Calculated properties

With PBEsol+DMFT, we obtain for the Co-Pd-Ni compound Co₄PdNi₂ (space group Cm, no. 8) a calculated band-gap energy of 0.00 eV.

With DFT-HSE06, we obtain for the (0001) surface of NiGeO₃ (space group R3̄, no. 148) (13.6 Å thin film) a calculated band-gap energy of 4.31 eV.

With HISS, we obtain for the (001) surface of zirconium copper germanide ZrCuGe (space group Pnma, no. 62) (3.7 Å thin film) a calculated band-gap energy of 0.00 eV.

With HSEsol, we obtain for the (100) surface of gold tin phosphide AuSn₅P₄ (space group I4/mmm, no. 139) (3.9 Å thin film) a calculated band-gap energy of 0.00 eV.